Compound  Symmetry  Functional  Result  measured
LaAgOS  I-4m2  GGA-PBE  heat of formation -1.52 eV/atom  -
wurtzite H4NF  -  DFT-LDA  lowest zone-center optical phonon frequency (negative if imaginary) 57.73 1/cm; mean high-frequency relative permittivity 1.843; static refractive index n(0) averaged over directions 1.358; extraordinary minus ordinary refractive index 0.002  refractive index = 1.315 (solid, at 589 nm, hexagonal)